First-principles data

With DFT (r2SCAN), we obtain for In₆HgSm [P4/mmm] a formation energy of -0.25 eV per atom.
With DFT (r2SCAN), we obtain for Co₂Mn₂GeSi [Pmc2₁] a volume per atom of 12.5 A^3/atom.